According to HISS, an oxygen vacancy close to the interface between amorphous Al<sub>2</sub>O<sub>3</sub> and (-201) β-Ga<sub>2</sub>O<sub>3</sub> (3.1 Å into the β-Ga2O3 from interface 2, at a site bonded to 3 Ga) (remark: one site in one model; a metastable level in HSE06; the same calculation in HSE06 missed its lab check) has a transition level above valence band of β-Ga2O3 (+2/+1) of 4.37 eV and a transition level above valence band of β-Ga2O3 (+1/0) of 3.90 eV.
According to scalar-relativistic CCSD(T), an isolated pair of neutral Mn and Sb atoms (lowest electronic state found, relative to the separate atoms) (remark: not checked against measurements) has an interaction energy (1.4 Å apart) of 31.53 eV, an interaction energy (1.5 Å apart) of 20.90 eV, an interaction energy (1.6 Å apart) of 13.90 eV, an interaction energy (1.8 Å apart) of 5.627 eV, an interaction energy (2 Å apart) of 1.845 eV and an interaction energy (2.2 Å apart) of 0.250 eV.
At the r²SCAN+rVV10 level, a free-standing (100)-cut membrane of rutile-structured TiO<sub>2</sub> (P42/mnm) comprising 6 cationic layers (cell: 2×2, cell area: 54 Å², H<sub>2</sub>O uptake: 3 per face per cell) (remark: not checked against measurements) shows an effective coordination number in cation layer 1 (counted from the surface, mean of both faces) of 5.1, an effective coordination number in cation layer 2 (counted from the surface, mean of both faces) of 5.8 and an effective coordination number in cation layer 3 (counted from the surface, mean of both faces) of 5.9.
At the LAK on r²SCAN geometries level, an O atom (neighbours Ga at 1.87 Å (which has 4 O), Ga at 1.91 Å (4 O), Ga at 2.07 Å (5 O); H at 2.00 Å; 2.0 Å from the defect) at interstitial H (charge 0; as H on metal; nearest metals Ga at 2.0 Å, Ga at 2.1 Å, Ga at 2.3 Å, Ga at 2.5 Å and Ga at 3.0 Å) in amorphous GaZnO_x (Ga/Zn = 5/1) (remark: a learned potential made the glass; this form is never the stable one in HSE06) shows a net s spin on the atom (in its PAW sphere) of 0.008 electrons and a net p spin on the atom (in its PAW sphere) of 0.156 electrons.
At the scalar-relativistic CCSD(T) level, an isolated pair of neutral Ti and Tc atoms (lowest electronic state found, relative to the separate atoms) (remark: not checked against measurements; less sure, as one determinant describes the pair poorly) shows an interaction energy (0.3 Å apart) of 6532.4 eV, an interaction energy (0.7 Å apart) of 526.4 eV, an interaction energy (1.4 Å apart) of 6.501 eV, an interaction energy (1.5 Å apart) of 1.152 eV, an interaction energy (1.6 Å apart) of -1.561 eV and an interaction energy (1.8 Å apart) of -3.068 eV.
According to r²SCAN+rVV10, the reaction Si-O + H2O → Si-OH + H-O of one molecule with one Si-O bond in amorphous Al2SiO5 (at one 1.6 Å bond picked as typical, with the attacked Si bonded to 4 O, and the leaving O to 2 Si at an angle of 137° to the bond, at the transition state) (remark: a learned potential made the glass; other bonds change too; the attacked bond doesn't fully break; a higher saddle may lie on the way) has a Bader charge of the attacked Si of 3.23 e, a Bader charge of the leaving O of -1.51 e, a Bader charge of the molecule's O of -1.49 e and a Bader charge of the transferred H of 0.67 e.
According to LAK, B1 YS (remark: not checked against measurements) has a Fermi surface area summed over both spins of 30.6 Å⁻², a mean Fermi velocity of 9.67 ×10⁵ m/s and a density of states at the Fermi level of 0.450 states/(eV atom).
According to BEEF-vdW on rescaled rev-vdW-DF2 geometries, Al in place of one Co atom 4.1 Å below the Al/Co-terminated CoAl(110) surface (remark: the same calculation in rev-vdW-DF2 missed its lab check on pure metals) has a substitution energy (Al taken from solid Al, Co returned to ferromagnetic solid Co) of 1.71 eV.